Simulation summary

Ge(111) with a single hydrogen atom chemisorbed on each first-layer germanium atom, etch step (*Ge)GeH2(OH) + HF(g) + H2O(g) → *GeH + GeH2F(OH)(g) + H2O(g) (HF breaking the last Ge-Ge back bond, with H2O as the proton's relay), 1.25 nm² cell by HSE06-D3(BJ)//r2SCAN+rVV10 with a ωB97M-V cluster correction (remark: not checked against measurements) -> simultaneous adsorption energy of both reactant molecules (below zero when bound) -0.93 eV, net energy change from isolated reactants to isolated products -0.05 eV, reaction energy from separated reactants to adsorbed products -0.61 eV, E_des (both gaseous products together) 0.57 eV
Al-doped rutile TiO2 with 2 Al replacing Ti and 1 O vacancy per 8 formula units, lowest arrangement found, (110) film clamped to the lattice of RuO2, space group Cm, the ideal rutile cell's axes a ≤ b by DFT-LDA (remark: not checked against measurements; the film keeps a shear from its dopants' order) -> length of lattice vector a 4.430 angstrom, cell parameter along the b axis 4.430 angstrom, c lattice parameter 3.078 angstrom
the aqueous cleavage of the Ge-Ge bond of GeH(OH)2-GeH3 (a cluster model of germanium) by water (helped by NH3), 3 further explicit waters, etchant at 1 mol/L, associative path by PBE0-D3(BJ)/SMD//B3LYP-D4 (remark: this method missed its lab check; ωB97M-V's barriers for Ge and SiGe are far above those from measured etch rates) -> activation free energy at 25 °C (largest rise from the reactants or any earlier minimum) 98.8 kJ/mol, log10 of the reaction rate per bond in 1/s from the Eyring equation at 25 °C with 1 M etchant -4.5
bond-switching model of amorphous SiO2 at normal density, reaction Si-O + H2 → Si-H + H-O of one molecule with one Si-O bond, at one 1.62 Å bond picked for a low transition state, with the attacked Si bonded to 4 O, and the leaving O to 2 Si at an angle of 122° to the bond, in the product by r2SCAN+rVV10 (remark: the glass is a bond-switching model; the attacked bond doesn't fully break) -> distance of the departing oxygen atom from the attacked silicon atom 1.92 angstrom, Si···H separation of the attacked centre and the guest molecule's attacking atom 1.49 angstrom, attacking hydrogen–transferred hydrogen separation 2.20 angstrom, O(leaving)–H(transferred) distance 0.99 angstrom
aminated monoclinic HfO2(001), with 3.8 bridging NH2 and 3.8 bridging OH per nm², F atom (bonded to Hf of the surface; accepting an H bond from N; one of 2 alike) of reacted ClF3 (split into ClF (with no bond to the surface) and 2 × F (on Hf)), coverage 0.95 per nm² by HSE06 ΔSCF on r2SCAN+rVV10 geometries (remark: not checked against measurements; the surface is metastable, as it has a lower form; other products may be lower) -> E_B(F 1s) minus mean E_B of the 3 F bonded to Cl in gaseous ClF3 -5.17 eV
Ni(PF3)3* dissociation to Ni(PF3)2* and PF3* on the mixed Ni/Si termination of NiSi(010) (b < a < c setting) by r2SCAN+rVV10//rev-vdW-DF2 (remark: the same calculation in rev-vdW-DF2 missed its lab check; the surface itself rearranges) -> energy barrier for the surface reaction from the adsorbed initial state 0.09 eV
AlNi (#221), in uniaxial strain normal to (110), lateral lattice held by r²SCAN (remark: past the first instability in r2SCAN) -> minimum eigenvalue of the acoustic tensor at 12% tensile strain 9.5 GPa, minimum eigenvalue of the acoustic tensor at 18% tensile strain -1.2 GPa
first transition state in the aqueous cleavage of the Si-N bond of SiF2-NH in the ring SiF2NH(SiH2NH)3 (a cluster model of silicon nitride) by water, 3 further explicit waters, in pure water, associative path; at this point: Si-O forms by B3LYP-D4/C-PCM -> d(Si–N) for the bond to the leaving group 1.706 angstrom, modulus of the imaginary frequency ω_i 87 cm-1, silicon–oxygen separation along the forming bond 2.445 angstrom, ∠(forming bond, bond to LG) 84 °